DFT results

beta-Ga2O3 (C2/m), C on O's site, on the 4i site with 3 Ga neighbours at a mean 1.87 Å by r2SCAN → C–O nearest-neighbour bond length for charge +6 1.26 Å, Δr(C) from the lattice site, q = +6 1.58 Å